First-principles data

r2SCAN meta-GGA run on La₃Co₂Al₃ (C2/m, no. 12), (2 0 -1) facet, outermost layer La, subsurface La and Al finished: WF = 2.3 eV